First-principles data

Q: What does r2SCAN+rVV10 give for rock salt Al0.83Sc0.17N with compensating vacancies on 2.08% of the cation sites and compensating vacancies on 2.08% of the N sites (stress-free, Al39Sc8N47 SQS supercell, one configuration)?
A: The a is 4.135 Å.

Task: estimate the r2SCAN+rVV10 result for wurtzite AlN with In on 33.3% of the cation sites ((0001) film at +3% biaxial strain, one quasi-random Al32In16N48 cell) (remark: not checked against measurements).
Answer: a 3.339 Å and c-axis lattice parameter 5.121 Å

Task: estimate the HSE06 result for an H atom in an interstitial position near the boundary between monoclinic HfO2(001) and amorphous SiO2 (m-HfO2 side, d = 4.7 Å from interface 1, q = +1: bonded to 1 O, q = -1: bonded to 3 Hf) (remark: one site in one model; the H stays a proton, with its electrons on the stack's own atoms; this method missed its lab check).
Answer: 177Hf isotropic hyperfine interaction at the main spin-bearing atom, charge state 0 10.4 MHz

Task: estimate the r2SCAN result for an O atom (neighbours Ga at 1.83 Å (which has 4 O), Ga at 1.87 Å (4 O), Zn at 2.02 Å (4 O); 2.53 Å from the defect) at an O vacancy holding one H (charge -1; as H on metal; the missing O was bonded to 2 In and 1 Zn; nearest metals In at 2.1 Å, In at 2.1 Å, Zn at 2.2 Å, Zn at 2.7 Å and Zn at 3.6 Å) in low-density amorphous InGaZnO4 (4.75 g/cm³) (remark: such values missed their lab check; a learned potential made the glass; metals trap two of the electrons, and in HSE06 such forms are almost never as stable as charge +1).
Answer: ¹⁷O quadrupole coupling constant (C_Q) 4.51 MHz and asymmetry parameter η of the electric field gradient tensor 0.54

Q: What does r2SCAN+rVV10 give for one CO2 molecule in amorphous SiO2 with one OH group per six Si atoms (Si36O75H6 model) (most stable site in a single supercell, center 3.02 Å from the nearest unperturbed host atom, shortest guest–host distance d(O–O) = 2.99 Å, static) (remark: the glass is a bond-switching model)?
A: The molecular Bader charge is -0.02 e, the max. bond length (molecule) is 1.169 Å, the maximum atomic displacement of the glass is 0.07 Å and the glass strain energy is 0.02 eV.

Task: estimate the r2SCAN on HSE06 geometries result for the point defect C(O) in o-hafnium oxide in Pca2_1 (charge +1, spin 1/2, on the O site with 4 Hf at a mean 2.18 Å, about C1 symmetry, nucleus: Hf with 6 O at 2.02 to 2.35 Å and 1 C at 2.51 Å, 2.51 Å from the atom with the most spin) (remark: the electron may be partly the host's own; the isotropic part lacks core polarization).
Answer: ¹⁷⁷Hf Fermi contact hyperfine interaction 26.7 MHz and ¹⁷⁷Hf anisotropic hyperfine parameter b (A∥ = a + 2b) 6.59 MHz

Task: estimate the RPBE on rescaled rev-vdW-DF2 geometries result for the Al3Sc(111) slab with one Br atom substituted at the Sc site 0.2 Å below its Al/Sc-terminated surface (Br moves off-site on relaxation) (remark: the same calculation in rev-vdW-DF2 missed its lab check on pure metals).
Answer: substitutional formation energy E_f (μ_Br from gaseous HBr minus 1/2 H2, μ_Sc from bulk solid Sc) 0.96 eV and ΔE_seg (this site minus the equivalent site at 4.9 Å depth) -3.93 eV

Q: What does LDA give for Sn-doped m-HfO2 (P21/c), 6.25 cat% Sn (in-plane cell vectors of the polar phase's (111) plane scaled by +2% biaxial strain, own orientation of lowest energy, one special quasi-random Hf30Sn2O64 cell) (remark: not checked against measurements)?
A: The theoretical energy gap (counting any defect levels) is 3.89 eV.